First-principles data

Formula & Symmetry & System & Method & Remark & Result \\
\hline
In-Ga-O in the amorphous phase (In:Ga at. ratio 1:5) & - & O atom (bonded to 1 In and 2 Ga; 3.55 Å from the defect) at interstitial H (charge +1; as a hydroxyl; nearest metals Ga at 2.3 Å, Ga at 2.5 Å, Ga at 2.7 Å, In at 2.9 Å and In at 3.1 Å) & DFT-r2SCAN & such values missed their lab check; a learned potential made the glass & C_Q(¹⁷O) 4.41 MHz; EFG asymmetry parameter η 0.28 \\
reaction Rh(C2H4)2(acac)* → Rh(C2H4)2* + acac* on Rh(111) precovered with 5.7 NH per nm² & - & 1.57 nm² cell, acac: acetylacetonate & harmonic transition-state theory on RPBE//rev-vdW-DF2 & the barrier may be far too high, as the path may not begin at the reactant's lowest pose; may be too fast, as any rise to the separated fragments isn't counted; the reactant is unbound in this method, so this means little & log10(k$_f$/s⁻¹) at 200 °C -16.0; log10(k$_f$/s⁻¹) at 300 °C -11.2; log10(k$_f$/s⁻¹) at 400 °C -7.8 \\
surface reaction Ru(acac)3(ads) → Ru(acac)2(ads) + acac(ads) on Ru(0001) at an initial Si coverage of 12.6 nm⁻² & - & 1.59 nm² cell, acac: acetylacetonate & harmonic transition-state theory on rev-vdW-DF2 & this method missed its lab check on clean surfaces' barriers; the surface itself rearranges; an adsorbed state may be short-lived; the layer has a lower arrangement that the search missed; the search may have missed a lower arrangement of the layer; the path may rise further; only an estimate, as no saddle converged; may be too fast, as any rise to the separated fragments isn't counted & log10(k$_f$/s⁻¹) at 200 °C 6.1; log10(k$_f$/s⁻¹) at 300 °C 7.1; log10(k$_f$/s⁻¹) at 400 °C 7.8 \\
gas-phase protolysis MoHCp2I + HI → MoCp2I2 + H2 & - & - & ωB97X-D3(BJ) & - & new Mo–I bond length in the first product 2.76 Å; MBO of the newly formed Mo–I bond in product 1 0.99; charge on Mo in the first product from Hirshfeld population analysis 0.42 e; length of the new H-H bond in the second product 0.76 Å; Mayer BO (new H-H bond, product 2) 1.00 \\
SiMe3Cl adsorbed on β-Si3N4(0001) with 6.0 Cl and 6.0 NH per nm² & - & coverage 0.67 per nm², intact & r2SCAN+rVV10 & not checked against measurements & binding energy to the surface (negative if bound) -0.32 eV \\
reaction AlH3(N(CH3)3)* → AlH2(N(CH3)3)* + H* on Al-terminated Al3Ta(110) precovered with 7.2 Br per nm² & - & A = 1.4 nm² & harmonic transition-state theory on optB88-vdW//rev-vdW-DF2 & the same calculation in rev-vdW-DF2 missed its lab check on clean surfaces' barriers; the layer has a lower arrangement that the search missed; the surface itself rearranges; may include a further rebuilding of the surface; may be too fast, as any rise to the separated fragments isn't counted & log10 of the reactive uptake coefficient at 300 °C, excluding site blocking by the layer -4.0 \\
iridium oxide IrO$_2$ & P4$_2$/mnm, tetragonal & $\mathrm{Ta_{Ir}}$ defect, element-rich limits at μ$_i$ = μ$_i$(pure element) or where a vacancy formation energy reaches zero, other compounds neglected & PBEsol on r2SCAN geometries & not checked against measurements & solution energy of Ta under Ir-rich conditions, relative to bulk Ta -5.70 eV; solution energy of Ta under O-rich conditions, relative to bulk Ta -8.35 eV \\
4H-CSi & P6$_3$mc, hexagonal & defect pair of vanadium at the silicon position and magnesium at the silicon position, lowest-energy configuration for each charge state & DFT-HSE06 & not checked against measurements & relaxation volume (charge state -1, electron reservoir at the VBM) 9.5 Å^3; V$_{rel}$ (q = -1, E$_F$ = CBM) 9.1 Å^3; biaxial strain coefficient of the formation energy ((001) plane, tensile strain positive) in charge state -1, Fermi energy at the valence-band maximum -264 meV/%; dE_f/dε for uniaxial stress ∥ [100] (ε > 0 in tension, q = -1, E$_F$ = E$_{VBM}$, min. over orientations) -107 meV/%; strain coefficient of the formation energy (tension positive) for uniaxial loading along [100] with free lateral relaxation, most positive over orientations, charge -1, Fermi level at E$_V$ -103 meV/% \\